{"formula": "Ag₂Hg₂SbZr₁₅", "sg": "R3̄m, rhombohedral", "xc": "r2SCAN+rVV10", "shear modulus [GPa]": 46, "E [GPa]": 121}
{"formula": "Co₄Cu₃Mg₃Sb₇Ti₄", "sg": "R3, rhombohedral", "xc": "DFT-r2SCAN", "shear modulus [GPa]": 67.4, "E [GPa]": 168}
{"formula": "CuAl2VN4", "sg": "I-42m", "xc": "DFT-r2SCAN", "shear modulus [GPa]": 91, "E [GPa]": 238}
{"formula": "Ca₃IrN", "sg": "Pnma, orthorhombic", "xc": "DFT-r2SCAN", "shear modulus [GPa]": 36, "E [GPa]": 92}